First-principles data

Crystal, Space group, Theory, Remark, Net magnetic moment [μB per atom]
La2NbAg, "Fm-3m, cubic", r²SCAN, -, 0.00
CuGaVO5, "Pnma, orthorhombic", r2SCAN+U, -, 0.00
GaRuNbO6, "P21, monoclinic", r²SCAN, -, 0.00
Sc4BBi2, P-3m1, r²SCAN, -, 0.00
Ca2Y2O5, "Cmcm, orthorhombic", r²SCAN, -, 0.00
Ba3Zn2O5, "P21/c, monoclinic", r²SCAN, -, 0.00
VMnC, "P4/nmm, tetragonal", r²SCAN, -, 0.00
BaSrYTaO6, "R3, rhombohedral", r²SCAN, -, 0.00
VSiO3, "C2/c, monoclinic", r2SCAN+U, -, 0.00
Li3Mn4N4, "I-42m, tetragonal", r²SCAN, -, 0.09
FeBSe3, "Pnnm, orthorhombic", r2SCAN+rVV10, -, 0.00
MgGeSb2, I-42d, r2SCAN+rVV10, -, 0.00
BaZr2O5, Cmmm, r²SCAN, -, 0.00
NiMn4O8, "C2/m, monoclinic", r2SCAN+U, -, 0.92
Cu2Zn3O4, "P-3m1, trigonal", r²SCAN, -, 0.00
Y6CN2, C2/m, r2SCAN+rVV10, -, 0.00
Sc2TiMn3Si3, Amm2, r²SCAN, the magnetic order is undecided, 0.00
Cr2CuAs2, "P21/m, monoclinic", r2SCAN+rVV10, the magnetic order is undecided, 0.15
Y6TiF22, "P-1, triclinic", r2SCAN+rVV10, -, 0.00
CoZnB, "P6/mmm, hexagonal", r²SCAN, -, 0.00
S, P3221, r2SCAN+D4, -, 0.00
SiF4, "I-43m, cubic", r2SCAN+D4, -, 0.00
ordered Cs0.75Na0.25Ge0.5Si0.5, "Pnma, orthorhombic", r2SCANh, -, 0.00
TlMg2OsO6, "P1, triclinic", HSE06, -, 0.00